Simulation summary

We ran HSE06@PBE on the (010) face of ZnSiS3 [Cc, #9] (t_film = 5.6 Å) and found that its ionization potential is 7.1 eV.
We ran PBE+D3 on the (11-20) surface of LiCuCl2 [P3m1] (3.9 Å film) and found that its ionization potential is 5.1 eV.
When the (0001) surface of beta-Si3N4 [P63/m] (7.3 Å film) is calculated with HSE06@PBE, the ionization potential is 6.7 eV.
We ran GGA-PBE on the (11-20) face of InGaZnO4 [R3m, #160] (t_film = 8.4 Å) and found that its ionization potential is 6.1 eV.